First-principles data

Zr6GeSb2 (space group P-62c) by r2SCAN → density of states within about 0.4 eV of the Fermi level 0.536 states/eV per atom